First-principles data

Formula; Symmetry; Method; High-frequency dielectric constant ε∞; Minimum optical vibrational frequency [cm^-1]; Maximum zone-center phonon frequency with LO-TO splitting [cm^-1]; Frequency ω for in-phase motion of lithium and its periodic copies [cm^-1]
Li2TlLuO4; P21/m; r2SCAN; 4.30; 46; 679; 428